Simulation summary

Within r²SCAN+rVV10, the reaction Ru(EtCp)(NC4H4) → C11H12NRu* + H* (by C-H scission; Ru(EtCp)(NC4H4) = (ethylcyclopentadienyl)(pyrrolyl)ruthenium) on bare Ru(0001) slab (in-plane cell area 1.01 nm²) (remark: this method missed its lab check on barriers; crowded by its periodic images) is found to have a ΔE‡ relative to the separated reactants of -3.45 eV.

Within HSE06 ΔSCF on r²SCAN+rVV10 geometries, a surface N atom (bonded to 2 Si, and to Hf of the adsorbate; 1.4 Å below the adsorbate-free surface's top heavy atom) beside the adsorbed product of the step N-HfCl(NH2)2* + NH3 → N-Hf(NH2)3* + HCl (earlier: HfCl4 binds at N-H and loses Cl as HCl, then NH3 replaces the grafted group's Cl with NH2, releasing HCl (twice)) on β-Si3N4(0001) with 6.0 NH2 and 6.0 NH per nm² (coverage 0.67 per nm²) (remark: its lab check passed, but had no case like this; the product may have lower forms) is found to have a N 1s core-electron binding energy (CEBE) from the adsorbate-free substrate's vacuum level on a scale anchored to one measured line of 399.77 eV and a N 1s core-level shift with respect to the substrate line of -0.67 eV.

Within rev-vdW-DF2//r²SCAN+rVV10, a neutral Si atom on Ga's site in hydrogen-covered GaN(0001) (0.75 ML H coverage, 1.05 nm² surface cell) (remark: r2SCAN+rVV10 missed its lab check; the polar slab has an unscreened field; the reference has a trapped carrier, so it depends on that one's depth) is found to have a segregation energy from the fifth atomic layer to the top atomic layer (a covered site) (negative if favourable) of -0.43 eV, a segregation energy from the fifth atomic layer to the top atomic layer (a threefold site) (negative if favourable) of -0.03 eV and a fifth-to-third atomic layer segregation energy ΔE_seg (negative when energetically favored) of -0.45 eV.

Within DFT-r2SCAN, an O atom (bonded to 1 In and 2 Zn at 1.92 to 2.08 Å) in In-Ga-Zn oxide (amorphous, 2:1:1 metal atomic ratio) (quenched, defect-free, sample ID 2) (remark: such values missed their lab check; a learned potential made the glass) is found to have a C_Q(¹⁷O) of 2.63 MHz and an electric-field-gradient (EFG) asymmetry η of 0.32.

Within r²SCAN+rVV10, antipolar orthorhombic (Pbca) ZrO2 with Sc on 6.25% of the cation sites and compensating vacancies on 1.56% of the O sites (clamped to the polar phase's (001) plane at +3% biaxial strain, in its own lowest orientation, one quasi-random Zr30Sc2O63 cell) is found to have an effective CN of Sc of 6.2, a mean interatomic distance from Sc to its bonded neighbors of 2.168 Å, an effective CN of Zr of 6.7, a mean interatomic distance from Zr to its bonded neighbors of 2.164 Å, an effective CN of O of 3.4 and a mean interatomic distance from O to its bonded neighbors of 2.162 Å.

the RuCl(CO)3_ads → RuCl(CO)2_ads + CO_ads step on the Ru/Si-terminated surface of CsCl-type RuSi(110) was studied in harmonic transition-state theory on RPBE//rev-vdW-DF2 (remark: the saddle has no imaginary mode on a rigid slab), where its base-10 logarithm of the forward reaction rate constant in s⁻¹ at 200 °C equals 11.4, its base-10 logarithm of the forward reaction rate constant in s⁻¹ at 300 °C equals 11.7, its base-10 logarithm of the forward reaction rate constant in s⁻¹ at 400 °C equals 11.9 and its 300 °C reverse rate constant per site at unit coverages, log10(k/s⁻¹) equals 5.7.

Al0.83Sc0.17N (wurtzite), Y content 12.5% of cation sites (fully relaxed Al34Sc8Y6N48 supercell, one special quasi-random structure) was studied in r²SCAN+rVV10, where its mass density equals 3.657 g/cm3, its effective polar phonon frequency perpendicular to c equals 589 1/cm and its effective polar phonon frequency parallel to c equals 487 1/cm.

the gas-phase DEA reaction WH2F4 + e⁻ → WH2F3⁻ + F was studied in r²SCAN-D4//ωB97X-D3(BJ) (remark: not checked against measurements; a ground state's spin is unsure), where its E_th (thermochemical, 0 K) equals 3.08 eV.

Within ωB97X-D3(BJ), gaseous MoEtCl4⁺ (triplet, rearranged, cation of: tetrachloro(ethyl)molybdenum) is found to have a d_min(Mo–C) of 3.446 Å and a d_min(Mo–Cl) of 2.188 Å.

Within HSE06 on r²SCAN+rVV10 geometries, zinc blende AlN with Mg on 12.5% of the cation sites and Ti on 12.5% of the cation sites (stress-free, one quasi-random Al36Mg6Ti6N48 cell) (remark: not checked against measurements) is found to have a VBM relative to wurtzite, aligned at the anions of -0.29 eV and a CBM relative to wurtzite CBM (aligned at the anions) of 0.10 eV.

Within r²SCAN+rVV10, TiF4 adsorbed on bare NiSi(010), in the setting Pnma, whose b is the shortest axis (coverage 0.89 per nm², intact) (remark: partly dissociated, with a bond stretched by over 18%; the thin slab distorts; the surface is metastable, as it has a lower form) is found to have a minimum Ti-Si distance between adsorbate Ti and surface Si of 2.56 Å, a minimum F-Ni distance between adsorbate F and surface Ni of 2.02 Å, a minimum F-Si distance between adsorbate F and surface Si of 1.71 Å and a largest-magnitude change in Ti-F bond length on adsorption (signed) of 0.414 Å.

the reaction [Zr(OH)4(H2O)2] + C3H7NO2 ⇌ [Zr(C3H6NO2)(OH)3(H2O)] + 2 H2O in aqueous solution (ligand, in any protonation state: L-alaninate) was studied in PBE0-D3(BJ)/SMD//B3LYP-D4 with 12 explicit outer waters (remark: not checked against measurements, and ωB97M-V/SMD's mean absolute error on binding constants is 1.8 log units), where its logarithm of the equilibrium constant (log_10 K) at 25 °C equals 3.1.